We ran GGA-PBEsol on Co3Cu (P6_3/mmc) and found that its density of states within about 0.2 eV of the Fermi energy is 0.986 states/eV per atom, its spin polarization around the Fermi energy is -68.08 %, its largest local spin magnetic moment μ_spin is 1.659 μB, its magneto-crystalline anisotropy energy per atom (positive values indicate an easy axis) is 0.113 meV per atom, its magnetocrystalline anisotropy constant K (K > 0 for an easy axis) is 1.708 MJ/m³ and its orbital magnetic moment of the most magnetic element is 0.084 μB.

When CrB-type VB (-2.25% uniaxial strain parallel to [100]) is calculated with r²SCAN, the density of states within about 0.2 eV of the Fermi energy is 0.287 states/eV per atom, the average v_F is 4.295 10⁵ m/s, the E_strain is 7.112 meV per atom and the uniaxial stress (tension positive) is -11.30 GPa.

We ran OFR2 on ZrPtGe4 (P2/m) and found that its density of states within about 0.2 eV of the Fermi energy is 0.509 states/eV per atom.

We ran LDA on Sr2Pt3LiBi4 (P-4m2) and found that its density of states within about 0.2 eV of the Fermi energy is 0.389 states/eV per atom.

When Ir3Ge4 (R-3m) is calculated with optPBE-vdW, the density of states within about 0.2 eV of the Fermi energy is 0.400 states/eV per atom.

We ran r²SCAN on Zr2O (P-3m1) and found that its density of states within about 0.2 eV of the Fermi energy is 0.291 states/eV per atom, its average v_F is 5.595 10⁵ m/s, its Voigt–Reuss–Hill shear modulus is 96.25 GPa, its aggregate Young's modulus Y (VRH) is 243.3 GPa, its c11 is 309.1 GPa and its c12 is 88.81 GPa.

We ran vdW-DF3-opt2 on TiTa4Co5 (P4/mmm) and found that its density of states within about 0.2 eV of the Fermi energy is 0.970 states/eV per atom.

We ran r²SCAN on ScPd6Bi (P4/mmm) and found that its density of states within about 0.2 eV of the Fermi energy is 0.315 states/eV per atom.

When Mn5Fe (Cm) is calculated with r2SCAN+rVV10, the density of states within about 0.2 eV of the Fermi energy is 1.164 states/eV per atom.

When Hf4RuAlC2 (P-6m2) is calculated with r²SCAN, the density of states within about 0.2 eV of the Fermi energy is 0.523 states/eV per atom.

When Ti5Ir3 (Im-3m) is calculated with mBEEF, the density of states within about 0.2 eV of the Fermi energy is 0.954 states/eV per atom.

When Au4Si (P4/nmm) is calculated with GGA-PBEsol, the density of states within about 0.2 eV of the Fermi energy is 0.357 states/eV per atom.

When Ti4VN4 (I4/m) is calculated with BEEF-vdW, the density of states within about 0.2 eV of the Fermi energy is 0.491 states/eV per atom.

When Ti2TaRu3 (Cmmm) is calculated with LDA, the density of states within about 0.2 eV of the Fermi energy is 0.700 states/eV per atom.

When HfNiSi3 (P2/m) is calculated with r²SCAN, the density of states within about 0.2 eV of the Fermi energy is 0.170 states/eV per atom.

We ran GGA-PBEsol on Ti4RuCo4Ni (P4/mmm) (+1.5% biaxial (001) strain at constant perpendicular cell length) and found that its density of states within about 0.2 eV of the Fermi energy is 0.980 states/eV per atom, its E_strain is 7.457 meV per atom and its mean biaxial stress (tension positive) is 6.942 GPa.